Calculated properties

PBE+D3(BJ) predicts that an atomically thin sheet of monoclinic Hf2S6Zr [C2/m] (2 ML) has a calculated band gap of 1.07 eV.
DFT-PBE predicts that the (11-20) surface plane of rhombohedral AsGa2N [R3m] (7.2 Å thick layer) has a calculated band gap of 0.56 eV.